DFT results

crystal & symmetry & system & theory & calculated Eg (direct) [eV] \\
\hline
BaCaZnBi2(100) & Cmc21 & thickness t = 7.1 Å & DFT (PBEsol) & 0.243 \\